DFT results

compound & case & functional & remark & net number of unpaired spins (1.3 Å apart) & net number of unpaired spins (1.4 Å apart) & net number of unpaired spins (1.5 Å apart) & net number of unpaired spins (1.6 Å apart) \\
\hline
an isolated pair of neutral Nb and Xe atoms & lowest electronic state found, spin-unrestricted & scalar-relativistic MP2 & unlike r2SCAN's & 1 & 1 & 3 & 3 \\